DFT results

cubic scandia, pair made of aluminum on the scandium site and nitrogen on the oxygen site, charge +4, C1 symmetry, local vibrational mode: the 5th highest of 6 found about its light atoms, mostly of atoms other than the defect's N and Al by DFT (r2SCAN) (remark: its lab check passed, but had no case like this; may lie within the host's longitudinal optical band) -> harmonic wavenumber 735 cm^-1
(111) face of silicon with one OH grafted onto each outermost silicon atom, band of the bend of OH bonded to Si (5 modes per cell) at the reacting site before the step O-H* + MoO2Cl2 → O-MoO2Cl* + HCl, 1.2 nm² supercell by DFT (PBEsol) (remark: an idealized termination) -> harmonic vibrational frequency (intensity-weighted average) 905 cm^-1
clean Mo(110), band of the antisymmetric Mo-O stretch of O bonded to C and three Mo (mixed with the skeletal bend at Mo bonded to 10 Mo and O; one mode per cell) at the reacting site before the step OMe* + H* → MeOH (earlier: MeOH dissociates at a bond to H), 1.1 nm² supercell by rev-vdW-DF2 (remark: such values missed their lab check in r2SCAN+rVV10) -> harmonic wavenumber 331 cm^-1
zinc-blende InP in F-43m, P on In's site next to interstitial H, charge +1, C3v symmetry, local vibrational mode: the 2nd highest of 9 found about its light atoms, a bend or wag of H across its bond to P, 2-fold degenerate by RPBE at r2SCAN's lattice (remark: further local modes may be missing) -> harmonic frequency calculated in the 64-atom host supercell with one k-point 709 cm^-1
amorphous SiO2 slab bearing 4.1 OH per square nanometer of surface, band of the wag of CH2 bonded to C and N (mixed with the umbrella of CH3 bonded to C; 2 modes per cell) at the reacting site before the step (O)2Hf(NEtMe)2* + H2O → (O)2Hf(NEtMe)(OH)* + HNEtMe (earlier: Hf(NEtMe)4 binds at O-H and loses NEtMe as HNEtMe, then the grafted group loses NEtMe as HNEtMe to another O-H), 1.5 nm² supercell by DFT (PBEsol) (remark: such values missed their lab check in r2SCAN+rVV10; one small patch, and a learned potential made the glass) -> harmonic vibrational frequency (intensity-weighted average) 1315 cm^-1
α-germanium, pair made of a substitutional carbon dopant and a hydrogen interstitial defect, at the measured lattice, charge 0, C3v symmetry, local vibrational mode: the 2nd highest of 4, a bend or wag of H across its bond to C, 2-fold degenerate by hybrid DFT (HSE06) -> harmonic frequency calculated in the 64-atom host supercell with one k-point 955 cm^-1
(3 NH2 + NH3)/AlN(0001) with one adsorbate atop every surface Al, band of the wag of NH2 bonded to Al (mixed with the rock of NH2 bonded to Al; Al-N stretch of NH2 bonded to Al; the highest in wavenumber of 4 such; one mode per cell), 1.0 nm² supercell by r2SCAN+rVV10 (remark: the slab has an unscreened polarization field) -> harmonic wavenumber 753 cm^-1
hydroxyl-covered (0001) face of alpha-Al2O3 with 15.3 bridged OH groups/nm², band of the Ru-C stretch of CH bonded to two C and Ru (mixed with the skeletal bend at CH bonded to two C and Ru; the higher in wavenumber of 2 such; one mode per cell) at the reacting site after the step Ru(chd)(CO)3 → Ru(chd)(CO)2* + CO (chd = 1,3-cyclohexadiene), 1.4 nm² supercell by rev-vdW-DF2 (remark: such values missed their lab check in r2SCAN+rVV10; the product may have lower forms; less sure, as it couples to atoms that were held) -> harmonic wavenumber 428 cm^-1
amorphous Si3N4 with 4.3 NH2/nm² and 4.3 NH/nm², band of the Si-N stretch of NH bonded to two Si (mixed with the Si-N stretch of NH2 bonded to Si; one mode per cell) at the reacting site before the step N-H* + Hf(NMe2)4 → N-Hf(NMe2)3* + HNMe2, 1.2 nm² supercell by r2SCAN+rVV10 (remark: such values missed their lab check in r2SCAN+rVV10; one small patch, and a learned potential made the glass) -> harmonic wavenumber 904 cm^-1
amorphous InGaZnO4 with 6.9 OH per nm², band of the bend of OH bonded to Ga and In (the 4th highest in wavenumber of 4 such; one mode per cell) at the reacting site before the step O-H* + O-AlCl2* → (O)2AlCl* + HCl (earlier: AlCl3 monomer binds at O-H and loses Cl as HCl), 1.2 nm² cell by r2SCAN+rVV10 (remark: such values missed their lab check in r2SCAN+rVV10; one small patch, and a learned potential made the glass; other bonds also changed, which the equation doesn't show) -> harmonic wavenumber 600 cm^-1, ν̃_harm with H replaced by ²H 466 cm^-1
Ru(0001) with a (2×2) O adlayer at quarter-monolayer coverage in hcp hollows, band of the C-H stretch of CH3 bonded to Al and Ru (the higher in wavenumber of 2 such; one mode per cell) at the reacting site after the step AlMe3 → AlMe2* + Me*, 1.0 nm² supercell by r2SCAN+rVV10 (remark: such values missed their lab check in r2SCAN+rVV10; the product may have lower forms) -> harmonic wavenumber 2993 cm^-1, anharmonic frequency (Morse estimate) 2862 cm^-1, ν̃_harm with H replaced by ²H 2183 cm^-1
4H-silicon carbide, pair made of beryllium on the silicon site and a fluorine interstitial defect, 4H polytype, charge 0, Cs symmetry, local vibrational mode: the only one by PBEsol at r2SCAN's lattice (remark: may lie within the host's longitudinal optical band) -> harmonic wavenumber 945 cm^-1
hydroxylated monoclinic HfO2(-111), with 2.3 terminal OH and 2.3 bridging OH per nm², band of the antisymmetric Hf-O stretch of OH bonded to two Hf (one mode per cell) at the reacting site after the step O-H* + HfI4 → O-HfI3* + HI, 1.3 nm² cell by r2SCAN+rVV10 (remark: such values missed their lab check in r2SCAN+rVV10; the product may have lower forms; less sure, as it couples to atoms that were held) -> harmonic wavenumber 467 cm^-1
clean W(110), band of the bend of CH bonded to two C and Ru (the 2nd highest in wavenumber of 6 such; one mode per cell) at the reacting site after the step RuCp2 → Ru(C5H5)* + C5H5*, 1.1 nm² supercell by r2SCAN+rVV10 (remark: such values missed their lab check in r2SCAN+rVV10; the product may have lower forms) -> harmonic wavenumber 1277 cm^-1, ν̃_harm with H replaced by ²H 1002 cm^-1
CaF2 in Fm-3m, Na on Ca's site next to interstitial F, charge 0, Cs symmetry, local vibrational mode: the 3rd highest of 3, an asymmetric Na-F-Ca stretch by DFT (r2SCAN) (remark: the structure may be metastable in r2SCAN; the structure changed as it relaxed; less sure, as it changed much in a smaller cell; may lie within the host's longitudinal optical band) -> harmonic wavenumber 448 cm^-1
clean Rh(111), loss peak (mostly the C-H stretch of CH3 bonded to C; the higher in wavenumber of 2 such) in the infrared difference spectrum (after less before, reacting groups only, field normal to the surface, 20 cm-1 line width) of the step Et* + H* → C2H6 (earlier: C2H6 dissociates at a bond to H), 1.0 nm² supercell by r2SCAN+rVV10 (remark: such values missed their lab check in r2SCAN+rVV10; the product may have lower forms) -> harmonic wavenumber 3003 cm^-1
rutile SnO2 in P42/mnm, N on O's site next to N on O's site, charge -1, Cs but nearly C2h symmetry, local vibrational mode: the highest of 2, mainly a stretch of Sn-N by DFT (r2SCAN) (remark: its lab check passed, but had no case like this) -> harmonic wavenumber 838 cm^-1, harmonic LVM frequency (defect nitrogen pair as ¹⁵N¹⁵N instead of ¹⁴N¹⁴N) 816 cm^-1, harmonic frequency with ¹⁸O substituted for ¹⁶O at a nearby O site 834 cm^-1
HfZrO4 (HZO) in #7, pair made of aluminum on the zirconium site and carbon on the oxygen site, polar orthorhombic phase, Hf and Zr in alternate (001) planes, charge +3, at a 3-fold site of O, C1 symmetry, local vibrational mode: the 3rd highest of 3 by RPBE at r2SCAN's lattice (remark: its lab check passed, but had no case like this; may lie within the host's longitudinal optical band) -> harmonic wavenumber 789 cm^-1
bare beta-Ga2O3 (010), band of the antisymmetric Si-C stretch of CH3 bonded to Si (mixed with the rock of CH3 bonded to Si; one mode per cell) at the reacting site after the step SiMe3(NMe2) → SiMe3* + NMe2*, 1.4 nm² supercell by rev-vdW-DF2 (remark: such values missed their lab check in r2SCAN+rVV10; the product may have lower forms) -> harmonic wavenumber 661 cm^-1
wurtzite gallium nitride, pair made of calcium on the gallium site and silicon on the gallium site, charge 0, C1 symmetry, local vibrational mode: the 3rd highest of 9, mainly a stretch of N-Si by DFT (r2SCAN) (remark: may lie within the host's longitudinal optical band) -> harmonic wavenumber 767 cm^-1, wavenumber ν̃ in the harmonic approximation (Si-30 replacing Si-28 on the defect's Si site) 764 cm^-1, ν̃_harm (¹⁴N → ¹⁵N at an N 1.79 Å from the defect Si) 756 cm^-1
molybdenite (molybdenum disulphide) in #194, oxygen on the sulfur site, 2H polytype, at the measured lattice, charge 0, C3v symmetry, local vibrational mode: the highest of 3 by DFT (PBEsol) -> harmonic wavenumber 542 cm^-1